First-principles data

[SevenNet-l3i5 (machine-learned potential)] CaMgBiH (space group P4/nmm): bulk modulus = 32 GPa
[PET-OMAD-S (machine-learned potential)] HgCd₂STe₂ (space group Cm): bulk modulus = 45 GPa
[PET-OMAD-S (machine-learned potential)] Pb4Si3C (space group P3m1): bulk modulus = 50 GPa
[GAM] BaPdPt₂O₆ (space group Cmmm): bulk modulus = 137 GPa
[hybrid DFT (HSE06)] Ti2VMo2 (space group R-3m): bulk modulus = 185 GPa
[DFT (PBEsol)] W₂CoRu₅ (space group I4/mmm): bulk modulus = 333 GPa
[PET-OMat-S (machine-learned potential)] Cu₂AuIn (space group P4/mmm): bulk modulus = 108 GPa
[DFT (PBEsol)] BeZnS₂ (space group P4̄m2): bulk modulus = 88 GPa
[DFT (PBEsol)] Li₃TaTe₄ (space group P4̄3m): bulk modulus = 8 GPa
[PET-OMat-S (machine-learned potential)] Ru2Ni (space group I4/mmm): bulk modulus = 245 GPa
[DFT (PBEsol)] Ag2CaSnS4 (space group I-42m): bulk modulus = 53 GPa
[DFT (PBEsol)] CsKTa₂O₆ (space group Fm3̄m): bulk modulus = 198 GPa